{"formula": "indium gallium zinc oxide", "sg": "R3m", "case": "substitutional P on the O site (P_{O}), 3a site, CN = 3 (Ga), d_avg = 1.91 Å", "xc": "DFT-HSE06", "remark": "a lower state may be missing; a further charge may be stable; not checked against measurements", "highest stable charge q [e]": 5}
{"formula": "α-cristobalite SiO₂(101) slab terminated by 4.9 single Si–OH groups per nm² of surface", "case": "etch step (*O)3Si(CH3) + HF(g) → (*O)3SiF + CH4(g) (HF replacing CH3), simulation cell of 1.63 nm²", "xc": "HSE06-D3(BJ)//r²SCAN+rVV10", "computed band gap of the thin slab before the reaction step, including surface states [eV]": 7.56, "position of the slab's highest filled level prior to reaction, with the vacuum level set to zero [eV]": -8.83, "vacuum-referenced lowest unoccupied eigenvalue of the slab prior to the step [eV]": -1.27, "computed thin-slab energy gap at the reaction saddle point, taking surface states into account [eV]": 7.54, "computed electronic gap of the thin product slab (surface states included, no gas-phase products present) [eV]": 7.67, "vacuum-aligned highest occupied level of the product slab, free of gaseous products [eV]": -9.10}